| crystal | system | theory | remark | result |
|---|---|---|---|---|
| Sc at the Σ13 (431) symmetric tilt grain boundary about [-111] in bcc Mo | solute on the Mo site 2.3 Å away from the interface plane, boundary area of 1.01 nm² per solute atom | r²SCAN | this method missed its lab check | impurity segregation energy with respect to the substitutional position in bulk Mo (negative = attractive) 0.11 eV |
| Fe at the coincidence interface of Mo(110) with Ti-terminated TiN(111) | one solute atom per 0.98 nm², matched at 14:13 surface cells, rotated by 0.8°, TiN strained by 0.2% and -2.7% | GGA-PBEsol | not checked against measurements; an idealized interface, with no sites tried inside the TiN | minimum segregation energy over all sites, relative to a substitutional site in bulk Mo (negative if bound) -0.19 eV |